Computed values

wurtzite ZnO, copper–tin defect pair (CuZn–SnZn), charge state +2, total spin 1/2, approximate point group C1 | PBEsol on HSE06 geometries | total copper spin population: 0.55 electrons | total oxygen spin population: 0.39 electrons | total tin spin population: 0.00 electrons | total zinc spin population: 0.06 electrons
amorphous SiOCN with 11% H (modelled as Si40O40N18C10H14), reaction Si-O + HBr → Si-Br + H-O of one molecule with one Si-O bond, at one 1.64 Å bond picked as typical, with the attacked Si bonded to 2 O and 2 C, and the leaving O to 2 Si at an angle of 120° to the bond | rev-vdW-DF2 on r²SCAN+rVV10 geometries (remark: the same calculation in r2SCAN+rVV10 missed its lab check on reaction energies; the glass is a bond-switching model) | energy change on reaction, starting from the free gas and the gas-free glass (negative when favoured): 1.64 eV
the gas-phase protolysis SiH(CH3)3 + PH3 → CH3Si(CH3)2PH2 + H2 | ωB97M-V//ωB97X-D3(BJ) (remark: this method missed its lab check on activation energies) | ΔH‡ (298 K, singlet path, vs. separated reactants): 257.4 kJ mol⁻¹
zinc-blende SiGe (F-43m), Sn on Ge's site next to interstitial F, an ordered alloy, charge +1, C1 but nearly Cs symmetry, local vibrational mode: the 2nd highest of 5 found about its light atoms, mostly of atoms other than the defect's F | HSE06 at r²SCAN's lattice (remark: the defect has a further local mode, which wasn't calculated) | ω_harm (64-site cell, 1 k-point): 435 1/cm
B3 AlAs, aluminum-site iron (FeAl), ground-state configuration in each charge state | DD-r²SCAN (remark: not checked against measurements) | isotropic elastic dipole in charge state 0 (positive for lattice expansion): -0.1 eV
4-atom bismuth cluster supported on monolayer PtSe2 in the 1T phase, unreacted with the surface | rev-vdW-DF2 (remark: the same calculation in r2SCAN+rVV10 missed its lab check) | energy of the heaped or upright form relative to the flat-lying form: -1.16 eV
(0001)-oriented wurtzite Al0.67Sc0.33N between shorted (111)-oriented platinum electrodes, 8 cation planes thick, ordered alloy with zigzag chains of the rarer cation, fcc Pt strained to fit the film, abrupt single-domain model, polarized from bottom to top, with one N vacancy in the layer of cation plane 5 from the bottom, one per 55 Å², neutral cell | PBEsol with a finer k-mesh on r²SCAN+rVV10 geometries (remark: not checked against measurements) | energy of vacancy formation (uncorrected, N2 reservoir at 0 K): 3.59 eV
amorphous InZnO_x (In/Zn = 5/1), O atom (bonded to 4 In at 2.17 to 2.22 Å), defect-free, melt-quenched sample 6 | LAK on r²SCAN geometries (remark: such values missed their lab check; a learned potential made the glass) | ¹⁷O NMR quadrupolar coupling parameter C_Q: -1.41 MHz
vacant Ge site near the boundary between GeO2 and a Ge(001) substrate, 0.1 Å from interface 2 in a-GeO2, coordinated by 1 Ge and 3 O | HSE06 hybrid DFT (remark: one site in one model; one charge is only metastable; includes a wider rearrangement of the stack; not converged with the cell's size; this method missed its lab check) | E_t − E_v (+2/0), Ge: -0.54 eV | E_C − E_t (+2/0, Ge): 1.20 eV | +2/0 CTL referenced to the VBM of amorphous GeO2: 2.63 eV | E_c − E(+2/0), amorphous GeO2: 2.55 eV
V_O–F pair near the amorphous Al2O3/1L MoS2 heterointerface, d_int = 1.5 Å (in a-Al2O3, from interface #1) | HSE06+D3(BJ) (remark: one site in one model; includes a wider rearrangement of the stack; a lower structure may be missing; not checked against measurements) | passivation reaction energy (negative = exothermic) with F2 molecules as the reservoir, E_F at mid-gap of monolayer MoS2: -4.31 eV | passivation reaction energy (negative if exothermic) from HF, releasing 1/2 H2 (Fermi level at mid-gap of monolayer MoS2): -1.40 eV
the reaction 5 TiF4(g) + 112/9 SiCl4(g) + 16 H2(g) → Ti5Si3(s) + 80/9 SiCl2F2(g) + 5/9 SiF4(g) + 32 HCl(g) | rev-vdW-DF2 (remark: this method missed its lab check, putting depositions too far uphill) | electronic contribution to the reaction energy: 21.38 eV | Gibbs free energy change at 200 °C for gaseous reactants and products each at 1 bar: 15.12 eV | Gibbs free energy change at 300 °C for gaseous reactants and products each at 1 bar: 13.78 eV | Gibbs free energy change at 400 °C for gaseous reactants and products each at 1 bar: 12.44 eV
nitrogen substituting for oxygen together with added hydrogen near the amorphous HfO2/amorphous In3GaZn2O8 interface, d_int = 0.5 Å (in a-In3GaZn2O8, from interface #1) | TASK (remark: one site in one model; a metastable level in HSE06; the glass itself may hold the carrier; the passivant doesn't stay bonded at the defect; includes a wider rearrangement of the stack; the same calculation in HSE06 missed its lab check) | +6/+5 CTL referenced to the VBM of amorphous In3GaZn2O8: 0.96 eV | +3/+2 CTL referenced to the VBM of amorphous In3GaZn2O8: 0.49 eV | +2/+1 CTL referenced to the VBM of amorphous In3GaZn2O8: 0.03 eV
gas-phase oxygen transfer Rh(MeCp) + N2O → RhO(MeCp) + N2 | transition-state theory with Eckart tunneling on PBE0-D3(BJ)//ωB97X-D3(BJ) (remark: the same calculation in ωB97M-V missed its lab check on rates; needs a change of spin, so may be far slower; overstated, as the saddle lies below the reactants; a far lower saddle may exist) | log10 of the triplet-channel high-pressure limiting rate coefficient in cm³ molecule⁻¹ s⁻¹ at 100 °C: -10.0 | log10 of the triplet-channel high-pressure limiting rate coefficient in cm³ molecule⁻¹ s⁻¹ at 200 °C: -10.7 | log10 of the triplet-channel high-pressure limiting rate coefficient in cm³ molecule⁻¹ s⁻¹ at 300 °C: -11.2 | log10 of the triplet-channel high-pressure limiting rate coefficient in cm³ molecule⁻¹ s⁻¹ at 400 °C: -11.5
4H-SiC, silicon-site rhodium (RhSi), 4H polytype, charge 0, spin 1/2, on the hexagonal site of Si, about Cs symmetry, nucleus: C with 3 Si at 1.86 to 1.89 Å and 1 Rh at 1.98 Å, 1.98 Å from the atom with the most spin | HSE06 hybrid DFT | principal ¹³C hyperfine coupling constant of smallest magnitude: -4.32 MHz | intermediate-magnitude principal value of the ¹³C hyperfine tensor: -5.38 MHz | largest-magnitude principal component of the carbon-13 HFC tensor: 12.7 MHz | core-polarization contribution to the ¹³C isotropic hyperfine coupling constant: -4.89 MHz
θ-phase TaN(0001) with one monolayer of NH occupying the lattice sites of the next N layer, reaction N-H* + InMe3 → N-InMe2* + CH4 (first ligand exchange), lateral cell area of 0.89 nm² | r²SCAN+rVV10 (remark: not checked against measurements; a structure isn't fully relaxed; its electronic state is in doubt) | reaction energy ΔE, separated reactants → adsorbed products (before desorption): -1.52 eV | ΔE_des of the gaseous product: 0.19 eV
HfO2, Hf PKA, monoclinic baddeleyite, a < b < c, β = 99°, bonded to 7 O, 192-atom supercell at 0 K, recoil along [-1 -0.09 0.02], 47° from pointing at a bonded neighbour, impact parameter 0.8 Å to the O atom 3.5 Å ahead, single trajectory at 51.4 eV recoil energy | PBEsol on r²SCAN geometries (remark: not checked against measurements) | maximum potential energy along the trajectory relative to the perfect crystal: 31.91 eV
SrZrO3 (perovskite, 8 f.u.) with 1 Y-for-Zr and 1 Nb-for-Zr substitutions, lowest-energy configuration located, stress-free, space-group symmetry P-1, a_pc ≤ b_pc ≤ c_pc, clamped single domain at 0 K | DFT (PBEsol) (remark: the same calculation in r2SCAN+rVV10 missed its lab check) | orientationally averaged static dielectric constant: 56.9 | static relative permittivity along the a axis: 70.5 | static relative permittivity along the b axis: 65.0 | total (ionic + electronic) dielectric constant in the c direction: 35.3
anatase TiO2 (I41/amd), gold interstitial (Au_{i}), at the energy minimum of the migration path | HSE06 hybrid DFT (remark: not checked against measurements) | Ω_rel for q = +1 with E_F at the valence-band maximum: 11.6 Å3 | relaxation volume for q = +1, E_F at the CBM: 11.4 Å3
layer of N atoms adsorbed on the (111) surface of NiSi2 terminated by Si, 5.9 N/nm² | RPBE on rescaled rev-vdW-DF2 geometries (remark: the same calculation in rev-vdW-DF2 missed its lab check on pure metals; the layer reconstructs the surface, and other reconstructions may be lower) | mean adsorption energy per N atom, N taken from gaseous NH3 minus 3/2 H2, negative if exothermic: 1.32 eV
N diffusion along the Cu(111)/Ta-terminated WC-type TaN(0001) coincidence interface, commensurate 4:3 interface supercell, rotated 30°, TaN strained -0.6%/-0.6% | r2SCAN meta-GGA (remark: this method missed its lab check; an idealized interface) | ΔE_sub of N relative to the most stable N state there: 0.35 eV | energy difference between interstitial N and the most stable state of N there: 0.00 eV
Si–O bond cleavage in Si(OSiH3)(OH)2-OSiH3 (a cluster model of SiO2) by OH⁻ in aqueous solution, no further explicit waters, etchant at 1 mol/L, associative path | LC-ωPBE-D3(BJ)/SMD//B3LYP-D4 (remark: this method missed its lab check; with so few waters the separated reactants lie too high, so the etchant seems too reactive) | free energy of the pre-reaction complex with respect to the isolated reactants at 25 °C: -52.8 kJ mol⁻¹ | ΔG‡(TS1) vs. separated reactants (Si–O formation + H transfer, 25 °C): 8.5 kJ mol⁻¹ | free energy ΔG of the reaction intermediate referenced to infinitely separated reactants (adduct, 25 °C): -45.9 kJ mol⁻¹ | Gibbs free energy change ΔG on going from the separated reactants to the second TS (Si–O scission) at 25 °C: -17.3 kJ mol⁻¹ | ΔG of the product complex vs. separated reactants (25 °C): -45.0 kJ mol⁻¹
W (Im-3m), V on W's site at the 1/2⟨111⟩ screw dislocation, Burgers vector 1/2⟨111⟩, line along ⟨111⟩, one defect per 8.2 Å of line | DFT (PBEsol) | V nearest-neighbour distance in bulk: 2.71 angstrom | Löwdin atomic charge on V (bulk): 0.33 e
Cl-decorated O vacancy near the interface of amorphous HfO2 on amorphous SiO2, d_int = 1.2 Å (in a-HfO2, from interface #1) | r2SCAN meta-GGA (remark: one site in one model; a nearby site is lower; a lower state of another sort isn't counted; a lower structure may be missing; includes a wider rearrangement of the stack; not checked against measurements) | energy required to remove the Cl atom to a free atom, with the Fermi level at the VBM of amorphous HfO2: 2.00 eV | binding energy E_b referenced to an isolated Cl atom, positive for a bound state, for the Fermi level at the middle of the amorphous HfO2 band gap: 4.22 eV
non-crystalline In–Ga–Zn oxide with [In]:[Ga]:[Zn] = 1:3:2, O atom (neighbours Ga at 1.85 Å (which has 4 O), Ga at 1.88 Å (4 O), Zn at 1.96 Å (4 O); 3.54 Å from the defect) at an O vacancy (charge 0; the missing O was bonded to 1 Ga and 3 Zn; nearest metals Zn at 1.2 Å, Ga at 1.4 Å, Zn at 3.0 Å, Zn at 3.2 Å and Ga at 3.2 Å) | r²SCAN with half a core hole (remark: such values missed their lab check; a learned potential made the glass; includes a lasting rearrangement of the glass) | O K-edge NEXAFS onset shift referenced to the same atom without the defect: 0.09 eV | change in oxygen K-edge X-ray absorption centroid energy from that of the same atom without the defect: 0.47 eV
GaInSe2Te in a single α-In2Se3-type layer with bottom-up stacking Se, Ga, Te, In, Se, relative to the polar form with its fourfold metal at the bottom, AbCaB form (both metals sixfold, middle anion centred), on the polar lattice | r²SCAN+rVV10 (remark: not checked against measurements; rough, as the gap is nearly or fully closed; the gap closes away from the polar form, so it's sensitive to the k-mesh) | relative energy with respect to the polar structure: 282.20 meV per 5-atom cell
monoclinic ZrO2, germanium–lanthanum defect pair (GeZr–LaZr), charge 0, spin 1/2, about C1 symmetry, nucleus: Zr with 7 O at 2.02 to 2.37 Å, 2.13 Å from the atom with the most spin | DD-PBE0 on HSE06 geometries (remark: a lower, rearranged state exists) | e²qQ/h (⁹¹Zr): -42.2 MHz | local spin population from Voronoi analysis: -0.017 electrons
gas-phase dissociative ionization e⁻ + MoCl4(NMe2) → MoCl4 + NMe2⁺ (rearranged) + 2 e⁻ | r²SCAN-D4//ωB97X-D3(BJ) (remark: not checked against measurements) | thermochemical reaction threshold ΔE(0 K): 7.78 eV
Ge(100)-(2×1), with one OH and one H on each dimer, and every OH on the same side of the row, surface O atom (bonded to Ge, and to Hf of the adsorbate; 0.1 Å above the adsorbate-free surface's top heavy atom) beside reacted Hf(NMe2)4 (turned into C8H26HfN4O (with H2O from the slab, on Ge and O)), coverage 0.78 per nm² | HSE06 ΔSCF on r²SCAN+rVV10 geometries (remark: its lab check passed, but had no case like this; other products may be lower) | O 1s core ionization energy (relative to the vacuum level of the surface with no adsorbate, calibrated using one experimental peak): 533.90 eV
InP (F-43m), P PKA, PKA coordinated by 4 In, 144-atom supercell, 0 K, recoil about 3° off [110] and 33° from the direction to a bonded neighbor, impact parameter 0.2 Å with the P atom 4.2 Å ahead, single trajectory, PKA energy 17.2 eV | r²SCAN molecular dynamics | potential energy relative to the perfect crystal at 434.41 fs: 10.78 eV | potential energy relative to the perfect crystal at 653.37 fs: 9.90 eV | potential energy relative to the perfect crystal at 976.86 fs: 9.15 eV
an extra Ag atom in amorphous InGaZnO4, charge +1, mean over cells | r2SCAN meta-GGA (remark: not checked against measurements; a learned potential made the glass) | overall barrier to travel 10 Å from the most stable position: 1.95 eV
NiAl (Pm-3m), Mn-C pair (Mn on Al's site and C off-centre on a vacant Ni site), CsCl type structure, 108-site supercell | r2SCAN meta-GGA (remark: not checked against measurements; the lone C has another site of nearly the same energy; may include binding to the vacancy beside C; only an order of magnitude, with no vibrational entropy) | log10 of the equilibrium association constant K = [XY]/([X][Y]) in dilute solution at 100 °C (pair and free-solute concentrations per host atom): 9.1 | log10 of the equilibrium association constant K = [XY]/([X][Y]) in dilute solution at 400 °C (pair and free-solute concentrations per host atom): 5.5
Si₂N dangling-bond center near the Si(001)–Si3N4 interface after H addition, d_int = 3.3 Å (in a-Si3N4, from interface #2) | HISS (remark: one site in one model; a lower structure may be missing; not checked against measurements) | detachment energy of hydrogen as a free atom, with the charge state staying at 0: 4.94 eV | E_b vs. free H atom (E_F = E_V of Si, positive if bound): 4.84 eV | E_b vs. free H atom (E_F at Si midgap, positive if bound): 4.14 eV | hydrogen binding energy referenced to the free atom for a Fermi level at the silicon conduction band edge (positive when bound): 3.44 eV